| compound | space group | system | method | remark | density of states within about 0.4 eV of the Fermi level [states/eV per atom] |
|---|---|---|---|---|---|
| Al₉Nb₂Ta | Immm, No. 71 | neutral H at an interstitial site (Hᵢ), supercell size: 36 atoms | DFT (LDA) | doubtful: the average over energy may be far from the value at the Fermi level itself, and can even change the other way | 0.183 |
| Al₄RhIr | I4/mmm, No. 139 | - | LAK | - | 0.299 |
| AuMgNa₄ | I422, No. 97 | neutral Au on the Na site (Au_Na), supercell size: 24 atoms | DFT (PBE) | - | 0.365 |
| Si₃C | R3̄m, No. 166 | C-site P (P_C), 1 out of 8 | GFN1-xTB (tight binding) | - | 0.174 |
| ZrSSe | P-6m2 | neutral Se-on-S antisite, 24-atom cell | DFT (LDA) | - | 0.295 |
| hcp Al | P6₃/mmc, No. 194 | neutral Al self-interstitial (Alᵢ), supercell size: 48 atoms | DFT (LDA) | doubtful | 0.435 |
| Ti4NbC2N3 | R3m | - | DFT (r2SCAN) | - | 0.370 |
| GeSi₇ | R3, No. 146 | Ge-site Ga (Ga_Ge), 1 out of 4 | GFN1-xTB (tight binding) | - | 0.281 |